DFT results

r2SCAN+rVV10 on rev-vdW-DF2 geometries run on unmodified copper (111), ordered monolayer of the alcohol C8H18O (R-OH → RO* + ½ H2, R = octyl), 4.55 molecules per nm², 1 per cell (remark: not checked against measurements) finished: reaction energy per molecule (from the uncoated surface and the gas, negative if favourable) = -0.99 eV, work function of the uncoated surface = 4.96 eV